Simulation summary

According to HSE06, a vanadium substitutional on germanium in GeSe₂ in #43 (16b (0.12, 0.14, -0.02)) has a (+/0) CTL above the VBM of 0.22 eV, a (+/0) CTL below the CBM of 2.26 eV, a (0/-) CTL above the VBM of 1.32 eV and a (0/-) CTL below the CBM of 1.17 eV. According to HSE06, the (101) facet of SnSr₂ in #62 (Sn termination above Sr, from the bulk band edges) has an ionization potential of 3.07 eV. According to r2SCAN, the (001) surface of CuTiF6 in P-1 (ending in half a plane of Cu over 3 F) has a surface energy of 0.36 J m⁻². At the r²SCAN with HSE06 band edges level, As₄Ga₂MgSi in #121 shows a p-type limit of EF − EV of 0.57 eV and a depth of the n-type pinning level below EC of 0.43 eV. At the r2SCAN level, the (111) facet of Ga₃Ir in #136 (Ga termination above half a layer of Ga and 2 Ga) shows a work function Φ of 4.43 eV. According to r²SCAN+rVV10 with HSE06 band edges, a bromine substitutional on sulfur in Nb₂S₉ in #2 (Wyck. 2i, x/a = 0.4, y/b = 0.09, z/c = 0.21) has a number of unpaired electrons per defect of charge 0 of 1 and a number of unpaired electrons per defect of charge -1 of 0.00. At the r²SCAN+rVV10 with HSE06 band edges level, a chlorine substitutional on sulfur in Ba₂S₄Ti in #62 (4c position, (x, y, z) = (0.02, 0.25, 0.91)) (remark: further charges may be stable) shows a zero-phonon line for hole capture in charge state 0 of 2.25 eV, a Franck–Condon shift for hole capture at charge 0 of 0.50 eV, an average phonon energy ⟨ħω⟩ for hole trapping at a defect of charge 0 of 36 meV, a lower bound to the Huang-Rhys S factor for hole capture at a centre in charge state 0 of 13.8, a classical barrier ΔEb for non-radiative hole capture in the 0 charge state of 1.51 eV and a PL band maximum ħω_max for radiative capture of a VBM hole in charge state 0 of 1.75 eV. At the r2SCAN level, the (101̄0) facet of Ni3Ti-type Pd₃Ti (2 Pd termination above Ti₂Pd₂) shows a work function Φ of 4.82 eV. According to r²SCAN+rVV10 with HSE06 band edges, interstitial H in Rb2SeI2Cl4 in I4/m has a number of unpaired electrons per defect of charge +1 of 0.00, a number of unpaired electrons per defect of charge 0 of 1 and a number of unpaired electrons per defect of charge -1 of 0.00. At the r²SCAN+rVV10 with HSE06 band edges level, a lithium antisite on the calcium site in Br₆CaLiY in #163 (remark: further charges may be stable) shows a ZPL (e⁻ capture at q = 0) of 4.08 eV, a lattice relaxation energy for electron capture by the 0 charge state of 1.21 eV, a mean phonon energy Eph for capture of an electron by the 0 charge state of 21 meV, a lower limit on the Huang–Rhys factor for electron capture by a center of charge 0 of 58.0, a classical NMP barrier (e⁻ capture, initial charge state 0) of 1.70 eV and a luminescence peak if a centre of charge 0 captures an electron radiatively of 2.87 eV. According to HSE06, the magnesium-vacancy pair (Mg_Zn–V_Zn) in GaInO₄Zn in #10 (long-range-ordered alloy) (remark: the host may rearrange around Mg_Zn–v_Zn(+1); a lower state of Mg_Zn–v_Zn(+1) may be missing) has a (+/2-) CTL above the VBM of 1.20 eV and a (+/2-) CTL below the CBM of 1.78 eV. According to r²SCAN+rVV10 with HSE06 band edges, a selenium antisite on the arsenic site in As₂Se₃ in #12 (Wyck. 4i, x/a = 0.12, y/b = 0, z/c = 0.43) has a (+/0) CTL above the VBM of 0.40 eV, a (+/0) CTL below the CBM of 0.66 eV, a (0/-) CTL above the VBM of 0.69 eV and a (0/-) CTL below the CBM of 0.37 eV. According to r²SCAN+U, the (001) facet of Ba₈O₂₂V₇ in #12 (Ba termination above O) (remark: The ionisation energy lies outside the usual range, so it may be wrong) has an atom-projected moment m of the V atoms closest to the surface of 0.00 μ_B. At the r²SCAN+rVV10 level, the (101) facet of Bi₂S₂Se in #71 (half a layer of Se termination above S) shows a surface energy of 0.46 J m⁻². At the r²SCAN+rVV10 level, Sr4Ni in Cmce shows a layer-to-layer distance in the crystal of 7.42 Å and a min. interlayer contact length of 4.34 Å. At the HSE06 level, a strontium self-interstitial in orthorhombic SiSr₂ shows a (2+/+) CTL above the VBM of 0.79 eV, a (2+/+) CTL below the CBM of 0.03 eV, a (+/0) CTL above the VBM of 0.82 eV and a (+/0) CTL below the CBM of 0.00 eV. At the r2SCAN level, the (110) surface of CuMnCrO4 in Imma (ending in half a plane of Cu over MnCrO2 and, on the other side, ending in half a plane of Cu over 2 O) shows an average surface energy of the two slab faces of 1.19 J m⁻², an offset of the empty surface band minimum below the bulk CBM of 0.39 eV and a tensile surface stress averaged over both faces and all in-plane directions of -0.5 N/m. According to RPA+ on HSE06's orbitals, Cᵢ diffusion in O₄SiZr (zircon-type, q = -2) (remark: this method missed its lab check) has a migration energy along the [1 0 0] direction of 1.48 eV. At the r2SCAN level, the (001) facet of GeLaSc in #139 (La termination above Ge) shows a surface energy of 0.63 J m⁻². According to r2SCAN, the (110) facet of C15 Rh₂Sr (Rh termination above SrRh) has a work function Φ of 3.68 eV. According to r²SCAN with HSE06 band edges, Ga on Ag's site in Ag2GaAlS4 in I-4 (site 2a at 0 0 0) (remark: further charges may be stable) has a number of unpaired electrons per defect of charge +2 of 0.00, a number of unpaired electrons per defect of charge +1 of 1 and a number of unpaired electrons per defect of charge 0 of 0.00. At the r2SCAN level, a configurationally random alloy of La₀.₆₂₅Y₀.₃₇₅VO₄ in #141 shows an average lanthanum–oxygen nearest-neighbour (NN) separation of 2.50 Å and an average yttrium–oxygen nearest-neighbour (NN) separation of 2.40 Å. At the HSE06 level, the (11-3) surface of CdZnSe2 in Cm (ending in CdZnSe2 over CdZnSe2, from the bulk band edges) shows a conduction band minimum below the vacuum level of 4.39 eV. According to HSE06, a missing oxygen atom in Bi₆O₈S in #148 (6c position, (x, y, z) = (0, 0, 0.4)) (remark: further charges may be stable; The perfect crystal gains by a distortion that a defect or a carrier set off in another calculation, so it is probably unstable at 0 K, and these numbers are for the undistorted form) has a (2+/0) CTL above the VBM of 2.39 eV and a (2+/0) CTL below the CBM of 0.51 eV. At the r2SCAN level, the (011̄1) facet of F₆TiTl₂ in #164 (2 F termination above F, from the bulk band edges) shows an ionization potential of 8.26 eV. According to r2SCAN, the (10-10) surface of KAs4O6(N3) in P6/mmm (ending in half a plane of O over 2 As, from the bulk band edges) has a conduction band minimum below the vacuum level of 1.75 eV. At the r2SCAN level, Cu at infinite dilution in B2 AlRh (remark: it replaces Al; with a chemical potential of -2.33 eV for the replaced atom) shows a solution energy relative to the elemental solute of -0.92 eV. At the r²SCAN with HSE06 band edges level, Ba vacancy in Ba3ZnNb2O9 in P-3m1 (site 2d at 1/3 2/3 0.34) (remark: further charges may be stable) shows a photoluminescence linewidth at room temperature for recombination of a conduction-band electron with the defect in charge state +3 of 0.68 eV. At the r2SCAN level, the (101̄1) facet of Ag₂Al₇CaSr₂ in #166 (Al termination above Sr) shows a work function Φ of 2.93 eV. According to r2SCAN, the (113) facet of GeSi₁₅ in #2 (GeSi₁₅ termination above GeSi₁₅, from the bulk band edges) has an ionization potential of 5.03 eV. At the r2SCAN level, the (001) facet of Ca₃InP₃ in #62 (Ca termination above Ca and P) shows an offset of the empty surface band minimum below the bulk CBM of 0.14 eV and a half the trace of the surface stress tensor (tensile positive) of -0.8 N/m. According to r²SCAN+rVV10, Ag₂AlInSe₄ in #82 has a minimum aluminum–selenium bond distance d_min of 2.39 Å, a minimum indium–selenium bond distance d_min of 2.59 Å and a minimum silver–selenium bond distance d_min of 2.63 Å.